Calculated properties

Ca-site Y in cubic CaF2 (Fm-3m, no. 225) (total magnetization (μB): 1 for q = 0, 0 for q = -1, metastable minimum for q = 0) was studied in DD-r²SCAN + one-dimensional multiphonon theory with HSE06 coupling (remark: one charge is never the lowest (negative U); a lower electronic state was found; such values missed their lab check badly, and real capture can be far faster), where its direct multiphonon electron capture cross-section at 300 K, charge state 0 equals 5.3e-14 cm².